Within MVS, H4FeO2Br2 in C2/m (spins up-up-down-down) is found to have a maximum atom-resolved spin moment of 3.636 μB. Within DFT (r2SCAN), Cu4Ni5Co in No. 123 (-2.4% uniaxial strain along [100]) is found to have a maximum atom-resolved spin moment of 1.933 μB.